Calculated properties

At the HSE level, Ba2SrUO6 (No. 225) (carriers: electrons) shows an assured density-of-states mass of the electrons in HSE06 without spin-orbit coupling of 25.36 mₑ, a complexity factor of the electrons in HSE06 without spin-orbit coupling of 0.00, an assured complexity factor of the electrons in HSE06 without spin-orbit coupling of 0.00, a least vertical distance from the electrons' band to the next, near its edge, in HSE06 without spin-orbit coupling of 0.53 eV and a least vertical distance from the electrons' band to the next, near its edge, in HSE06 without spin-orbit coupling, up to 5 eV of 0.53 eV.